Within r2SCAN, an extra C atom in amorphous Ti35Si22N43 (mean over cells, at the most stable site) (remark: a most stable site has a host atom moved to another place, and a lower one may have been missed; a learned potential made the glass) is found to have a shortest C–host distance of 1.92 Å and a CN(C) of 5.